DFT results

## Ga2Ge2O12C2 (#5)
r²SCAN+rVV10 results
formation energy: -1.50 eV per atom

## N3S4Cl (#63)
r²SCAN+rVV10 results
formation energy: 0.33 eV per atom

## BaS3 (barium trisulfide) (#113)
HSEsol results
formation energy: -1.25 eV per atom

## V2PtTe3 (#166)
r²SCAN+rVV10 results
formation energy: -0.42 eV per atom

## BaAl2O4 (barium monoaluminate) (#148)
r2SCAN meta-GGA results
formation energy: -3.25 eV per atom
experimental value: BaAl2O4 (P63): formation enthalpy = -2327.6 kJ/mol, or -3.4462 eV/atom (298 K)

## YMgAuO3 (C2/m)
r2SCAN meta-GGA results
formation energy: -2.50 eV per atom

## TiU (#191)
r2SCAN meta-GGA results
formation energy: -0.05 eV per atom

## Sc4Bi2Se9 (#12)
r²SCAN+rVV10 results
formation energy: -1.43 eV per atom

## W3Ge2 (I4/mmm)
r2SCAN meta-GGA results
formation energy: 0.12 eV per atom

## CoMnAsF (#6)
r²SCAN+rVV10 results
formation energy: -1.19 eV per atom

## Rh2Mn2MgP4 (#11)
r²SCAN+rVV10 results
formation energy: -0.59 eV per atom

## GaReI6 (P-1)
r²SCAN+rVV10 results
formation energy: -0.30 eV per atom

## SnTa4As5 (#12)
r²SCAN+rVV10 results
formation energy: -0.52 eV per atom

## RuBa2O6 (#8)
r2SCAN meta-GGA results
formation energy: -1.88 eV per atom

## Au3LaS3 (#70)
r²SCAN+rVV10 results
formation energy: -0.88 eV per atom

## CrYLaO6 (#1)
r2SCAN meta-GGA results
formation energy: -3.00 eV per atom

## Pb2Ni2O7 (Fd-3m)
r2SCAN meta-GGA results
formation energy: -0.94 eV per atom

## MnRhZrO5 (P21/c)
r²SCAN+U results
formation energy: -2.35 eV per atom

## Yb2LaN3 (#194)
r2SCAN meta-GGA results
formation energy: -1.51 eV per atom

## Ta12LiO12 (#25)
r2SCAN meta-GGA results
formation energy: -1.95 eV per atom

## Cu2MgSb2 (#115)
r²SCAN+rVV10 results
formation energy: -0.06 eV per atom

## Ti3N4 (C2/m)
r2SCAN meta-GGA results
formation energy: -1.64 eV per atom

## AlMnTi2 (#216)
r2SCAN meta-GGA results
formation energy: -0.37 eV per atom

## CoTiMoS6 (Pm)
r²SCAN+rVV10 results
formation energy: -0.95 eV per atom

## TaIrO5 (#14)
r²SCAN+rVV10 results
formation energy: -1.94 eV per atom

## ZrMgN2 (#166)
r2SCAN meta-GGA results
formation energy: -1.60 eV per atom

## GaZnIrSc (#216)
r2SCAN meta-GGA results
formation energy: -0.56 eV per atom

## Pb2S (#194)
r²SCAN+rVV10 results
formation energy: -0.21 eV per atom

## CoFe4B3 (#140)
r2SCAN meta-GGA results
formation energy: -0.21 eV per atom

## NbLa2O5 (#12)
r2SCAN meta-GGA results
formation energy: -3.43 eV per atom

## B2S3 (diboron trisulfide) (#199)
r2SCAN meta-GGA results
formation energy: -0.48 eV per atom
experimental value: B2S3 (phase not stated): formation enthalpy = -252 kJ/mol, or -0.522 eV/atom (298 K)

## RuW2Si3 (#143)
r2SCAN meta-GGA results
formation energy: -0.32 eV per atom